{"compound": "ScInS3", "space_group": "I41md", "method": "DD-RSH-CAM with spin-orbit coupling", "calculated DD-RSH-CAM minimum direct gap minus fundamental gap [eV]": 0.01}
{"compound": "CaLa2Te4", "space_group": "I-42d", "method": "r²SCAN", "formation energy per atom [eV/atom]": -1.9}
{"compound": "orthorhombic CuCd₂GaS₄", "space_group": "Pmn2₁", "method": "HSE06", "calculated min. direct gap [eV]": 1.95, "calculated Eg (with SOC) [eV]": 1.95}
{"compound": "Ca3Al2O6", "space_group": "I4/mmm", "method": "r²SCAN", "shear modulus G [GPa]": 79, "modulus of elasticity [GPa]": 202, "measured": "Ca3Al2O6 (Pa-3): Young's modulus = 145 GPa"}
{"compound": "triclinic Ag₉Ge₂O₈(NO₃)", "space_group": "P1", "method": "r²SCAN", "formation energy per atom [eV/atom]": -0.6}
{"compound": "B27 YCu(211) slab", "method": "r²SCAN", "work function φ [eV]": 3.3}
{"compound": "hexagonal cesium graphite (CsC₈)", "space_group": "P6/mmm", "method": "r²SCAN", "shear modulus G [GPa]": 68, "modulus of elasticity [GPa]": 167}
{"compound": "monoclinic BiTa₃O₉(102̄) slab", "space_group": "P2₁/m", "method": "r²SCAN", "adsorption energy of atomic hydrogen on a surface anion [eV]": -0.26}